[SevenNet-0 (machine-learned potential)] LiCa4B3N6 in Im-3m, neutral B vacancy, 28-atom cell, from the pure elements: ΔEf = 4.36 eV
[PBEsol] Sn₅SSe₄ in #12: cell volume per atom = 25.7 Å³ per atom
[TASK] HfSiC₂ in #186, substitutional antimony impurity at the silicon site (site 2 of 2), site fraction 1/12: computed largest energy gap near the Fermi level = 0.696 eV, computed E_gap (HOMO-LUMO) = 0.230 eV
[rev-vdW-DF2] SnSCNF in #62: computed energy band gap = 2.72 eV
[PET-MAD-S 1.6 (machine-learned potential)] SrTe2 in I4/mcm, (100) surface, 3.5 Å film: E_surf = 0.51 J m⁻²
[HSE06] CrPt₂Al₄ in #12, substitutional gallium impurity at the aluminum site (11-fold site), site fraction 1/24: DOS near EF (about ±0.4 eV) = 0.154 states/eV per atom, net spin magnetic moment per cell = 0.015 μ_B, maximum local spin moment = 3.564 μ_B
[r2SCAN] Hf2BN in Cmcm, (001) surface, 9.5 Å film: E_surf = 2.72 J m⁻²
[HSEsol] BaMg2Au, (001) film, about 13 Å thick (on the ordered crystal's own axes), with Li for the outermost Mg: DOS near EF (about ±0.2 eV) = 0.552 states/eV per atom
[rVV10] TaNbWVS₈ in #25: computed energy band gap = 0.00 eV
[HSE06] BeInAlSe₄ in #82, neutral aluminum-on-indium antisite defect, 56-atom simulation cell, with respect to the elemental phases (remark: doubtful: it includes the strain energy of another functional's geometry): ΔEf = -0.76 eV
[HSE06] Hf₂ZrRhAu₂Al₃ in #38: DOS near EF (about ±0.4 eV) = 0.384 states/eV per atom
[PET-OMat-S (machine-learned potential)] RuIr₃ in #166, (112̄0) surface, 5.4-Å-thick slab: E_surf = 2.90 J m⁻²